DFT results

PBE+D3(BJ) gives a sheet of 1T-tin diselenide in P-3m1 (3-layer-thick film) an ionisation energy of 5.9 eV.